First-principles data

ScNbC2 (R-3m)
functional: AM05
formation enthalpy: -0.67 eV per atom